Simulation summary

We ran r2SCAN on trigonal NbTeSe (space group P3m1) and found that its ρ is 6.43 g cm⁻³, its decomposition energy (negative if stable) is 56 meV atom⁻¹, its crystal binding energy relative to isolated atoms is 4.47 eV atom⁻¹ and its electronic density of states at the Fermi level N(EF) is 0.51 per eV per atom.
We ran r2SCAN on orthorhombic LaInSiS4 (space group Pna2_1) and found that its ρ is 3.62 g cm⁻³ and its crystal binding energy relative to isolated atoms is 4.61 eV atom⁻¹.
We ran r2SCAN on YPd2 (space group I4/mmm) and found that its ρ is 8.79 g cm⁻³, its decomposition energy (negative if stable) is 147 meV atom⁻¹, its crystal binding energy relative to isolated atoms is 4.87 eV atom⁻¹ and its electronic density of states at the Fermi level N(EF) is 0.59 per eV per atom.
When cubic ZrB12 (space group Fm-3m) is calculated with PBEsol, the ρ is 3.67 g cm⁻³ and the electronic density of states at the Fermi level N(EF) is 0.10 per eV per atom. In experiments on it, the density is 3.63 g/cm³ (cubic).
We ran r²SCAN+rVV10 on monoclinic Hg3Ga2S2Br4 (space group C2/m) and found that its ρ is 6.07 g cm⁻³, its decomposition energy (negative if stable) is -4 meV atom⁻¹ and its crystal binding energy relative to isolated atoms is 2.51 eV atom⁻¹.
We ran r2SCAN on tetragonal KCuF2 (space group I-42m) and found that its ρ is 3.63 g cm⁻³ and its decomposition energy (negative if stable) is 168 meV atom⁻¹.
When orthorhombic Ca3SnN (space group Pnma) is calculated with r²SCAN+rVV10, the ρ is 3.51 g cm⁻³, the decomposition energy (negative if stable) is 22 meV atom⁻¹, the crystal binding energy relative to isolated atoms is 3.95 eV atom⁻¹ and the electronic density of states at the Fermi level N(EF) is 0.10 per eV per atom.
We ran r2SCAN on rhombohedral SbBO3 (space group R3c) and found that its ρ is 4.24 g cm⁻³, its decomposition energy (negative if stable) is 77 meV atom⁻¹ and its crystal binding energy relative to isolated atoms is 5.37 eV atom⁻¹.
When η-Ta2N3 (space group Pnma) is calculated with r2SCAN, the ρ is 13.49 g cm⁻³, the decomposition energy (negative if stable) is 55 meV atom⁻¹, the crystal binding energy relative to isolated atoms is 7.29 eV atom⁻¹ and the electronic density of states at the Fermi level N(EF) is 0.258 per eV per atom.
When cubic Sc2RuIn (space group Fm-3m) is calculated with r2SCAN, the ρ is 6.68 g cm⁻³, the decomposition energy (negative if stable) is 142 meV atom⁻¹, the crystal binding energy relative to isolated atoms is 4.70 eV atom⁻¹ and the electronic density of states at the Fermi level N(EF) is 0.53 per eV per atom.
We ran r2SCAN on Tl7Se8 (space group Fm-3m) and found that its ρ is 8.25 g cm⁻³, its decomposition energy (negative if stable) is 68 meV atom⁻¹, its crystal binding energy relative to isolated atoms is 2.60 eV atom⁻¹ and its electronic density of states at the Fermi level N(EF) is 0.32 per eV per atom.
We ran r²SCAN+rVV10 on trigonal Hg3SbF6 (space group P-31m) and found that its ρ is 8.48 g cm⁻³, its crystal binding energy relative to isolated atoms is 2.88 eV atom⁻¹ and its electronic density of states at the Fermi level N(EF) is 0.082 per eV per atom.